Simulation summary

Calculations on the reaction Si-O + H2O → Si-OH + H-O of one molecule with one Si-O bond in fluorine-doped silicate glass (SiOF) with 7 at% F (Si36F8O68 supercell) (at one 1.62 Å bond picked for a low transition state, with the attacked Si bonded to 1 F and 3 O, and the leaving O to 2 Si at an angle of 135° to the bond) with PBE0-D3(BJ) on r²SCAN+rVV10 geometries (remark: not checked against measurements; the glass is a bond-switching model) yield a reactant complex energy with respect to the isolated molecule and the empty glass of -0.33 eV.
Calculations on a shorted capacitor of wurtzite Al0.67Sc0.33N (0001) between Ti-ended TiN(111) electrodes (8 cation planes thick, ordered alloy with zigzag chains of the rarer cation, at +2% biaxial strain, rock-salt TiN strained to fit the film, abrupt single-domain model, planes counted from the interface that the polarization points away from) with r²SCAN+rVV10 (remark: not checked against measurements) yield a local density of states at the Fermi energy in cation plane 1 of 0.057 per eV per cation, a local density of states at the Fermi energy in cation plane 2 of 0.0088 per eV per cation, a local density of states at the Fermi energy in cation plane 3 of 0.00083 per eV per cation, a local density of states at the Fermi energy in cation plane 4 of 0.00014 per eV per cation, a local density of states at the Fermi energy in cation plane 5 of 0.00030 per eV per cation and a local density of states at the Fermi energy in cation plane 6 of 0.0012 per eV per cation.
Calculations on the etch step (*N)SiF3 + CHF3(g) → *N(CHF2) + SiF4(g) (CHF3 breaking the last Si-N back bond; once the site has reacted with 2 HF) on F/NH-terminated β-Si3N4(0001) (6.0 F/nm², 6.0 NH/nm²) (1.50 nm² cell) with ωB97M-V//r²SCAN+rVV10 (remark: r2SCAN+rVV10 missed its lab check on barriers; a lower path may exist) yield an E(TS) − E(adsorbed state) of 3.55 eV, an ETS relative to the separated reactants of 3.18 eV, a reverse activation energy from the adsorbed products of 3.88 eV and a maximum energy climb along the path through desorption, from any state to a later one of 3.55 eV.
Calculations on B-site Cu in c-boron nitride (charge state -2, free-carrier scattering neglected, defect concentration 1 × 10²⁰ cm⁻³, T = 300 K, RTA) with HSE06 (partly with r²SCAN force constants) + T-matrix and Boltzmann transport (remark: the same calculation in r2SCAN missed its lab check on dopants that give free carriers; the defect's scattering is probably a little low; from a small supercell, whose images affect the defect strongly) yield a vibrational frequency below which modes carry 50% of the phonon heat flux of 10 THz and a phonon mean free path ℓ at which the normalised accumulated κ is 50% of 120 nm.
Calculations on In4 Rh2 Zr5 (Pbam, no. 55) (r2SCAN structure, axes c < a < b) with DFT (PBEsol) yield a product of bulk resistivity and electron mean free path for current along a, with constant mean free path of 76.9 ×10⁻¹⁶ Ω m², a resistivity–mean free path product for transport along b, constant-λ approximation of 128 ×10⁻¹⁶ Ω m², a c-axis ρ₀λ figure of merit in the constant-mean-free-path approximation of 15.2 ×10⁻¹⁶ Ω m² and a resistivity-mean free path product ρλ in the constant-λ approximation (from the orientationally averaged conductivity) of 34.6 ×10⁻¹⁶ Ω m².
With DFT (r2SCAN), we obtain for Ti-doped β-Ga2O3 (C2/m, 4.17% of Ga sites substituted, 1.6×10²¹ cm⁻³) (periodic array of neutral dopants, site beside 6 O, at the undoped r2SCAN lattice, a competing form, moved to the site beside 4 O, site symmetry m) (remark: not checked against measurements) an energy relative to the preferred form with site symmetry m of 0.69 eV, an average Ti nearest-neighbor distance of 1.899 angstrom, a shortest nearest-neighbour bond length at the titanium atom of 1.851 angstrom, a longest bond length around Ti of 1.921 angstrom, a shift of Ti away from its nominal lattice site of 0.20 angstrom and a magnetic moment per dopant atom of 0.86 μB.
With DFT (PBEsol), we obtain for h-BN-like layered hexagonal ZnO (layers held flat) (stress-free) (remark: not checked against measurements) an energy relative to the wurtzite phase of 121.7 meV per formula unit.
Calculations on the reaction CC(O)CHC(C)O* → CC(O)CHCO* + C* on Rh(211) with rev-vdW-DF2 (remark: a much lower path may exist) yield a d(C–C) at the saddle point for the bond being cleaved of 1.93 angstrom, a modulus of the imaginary harmonic frequency of the transition structure on a rigid slab of 312 1/cm, a Bader charge on the adsorbate in the transition state (net) of -1.03 e and a ΔE_ZPE‡ for the forward reaction of -0.09 eV.
Calculations on the reaction Ru(C6H6)(tmm)(g) + 10/3 HCHO(g) → Ru(s) + 5 C2H2(g) + 10/3 CO(g) + 13/3 H2(g) (tmm: trimethylenemethane) with optB88-vdW//rev-vdW-DF2 (remark: this method missed its lab check, putting depositions too far uphill) yield a ZPE-uncorrected reaction energy (electronic energies only) of 11.17 eV, a reaction free energy at 200 °C with each gas at 1 bar of 4.05 eV, a reaction free energy at 300 °C with each gas at 1 bar of 2.82 eV and a reaction free energy at 400 °C with each gas at 1 bar of 1.57 eV.
Calculations on free-standing 1T-ZrS2 monolayer with H at the S site with hybrid DFT (HSE06) (remark: depends on the cell's size; not checked against measurements) yield an E_f(q=0), references H2 gas and α-S of 2.59 eV.
With DD-RSH-CAM, we obtain for the Au_Zn defect in Ga1 In1 O4 Zn1 (R3m, no. 160) (remark: this method missed its lab check on levels) a luminescence band width at 300 K for capture of a hole by the defect with charge 0 of 0.72 eV.
With DFT (r2SCAN), we obtain for a Ga atom (bonded to 4 O at 1.81 to 1.87 Å) in a-InGaZnO (In:Ga:Zn = 2:1:1) (defect-free, quenched sample 6) (remark: such values missed their lab check; a learned potential made the glass; the sign means little, as η is near 1) a ⁷¹Ga quadrupole coupling constant (C_Q) of -12.4 MHz and an electric-field-gradient (EFG) asymmetry η of 0.97.
With DFT (PBEsol), we obtain for the band of the rock of CH3 bonded to N (mixed with the rock of CH3 bonded to C; skeletal bend at N bonded to two C and Hf; the 3rd highest in wavenumber of 3 such; one mode per cell) at the reacting site after the step N-H* + Hf(NEtMe)4 → N-Hf(NEtMe)3* + HNEtMe on (NH2 + H)/AlN(10-10) at full coverage (one NH2 atop each surface Al, one H atop each surface N) (0.9 nm² cell) (remark: not checked against measurements; the product may have lower forms) an IR intensity per cell with the field normal to the surface of 4.5 km/mol.
Calculations on the reaction AsH3(g) → AsH2* + H* (dissociative adsorption) at the two atoms of one dimer (bare Si and bare Si) on clean Si(001)-2×1 with one P atom just underneath the site (2.36 nm² cell) with transition-state theory on r²SCAN+rVV10 (remark: this method missed its lab check on barriers; a lower path may exist; the adsorbed state is at another site) yield a log₁₀ of the first-order rate constant for reaction from the adsorbed state, in s⁻¹, at 400 °C of 8.4, a log₁₀ of the first-order rate constant for reaction from the adsorbed state, in s⁻¹, at 600 °C of 9.3, a log₁₀ of the first-order rate constant for reaction from the adsorbed state, in s⁻¹, at 800 °C of 9.8 and a log₁₀ of the first-order rate constant for reaction from the adsorbed state, in s⁻¹, at 1000 °C of 10.2.
Calculations on the gas-phase dissociation Fe(OH)(Me-amd)⁺ → Fe(Me-amd) + OH⁺ (Me-amd: N,N'-dimethylacetamidinato) with ωB97M-V//ωB97X-D3(BJ) (remark: not checked against measurements; a ground state's spin is unsure) yield an energy of dissociation at 0 K of 10.57 eV.
With DFT (r2SCAN), we obtain for an O atom (bonded to 2 In, 1 Ga and 1 Zn; 2.49 Å from the defect) at an O vacancy (charge +2; the missing O was bonded to 1 In, 1 Ga and 2 Zn; nearest metals Zn at 2.0 Å, Ga at 2.1 Å, In at 2.3 Å, Zn at 2.8 Å and Zn at 3.0 Å) in a-InGaZnO (In:Ga:Zn = 5:1:6) (remark: such values missed their lab check; a learned potential made the glass) a ¹⁷O quadrupolar coupling constant C_Q of -2.93 MHz and an electric-field-gradient (EFG) asymmetry η of 0.81.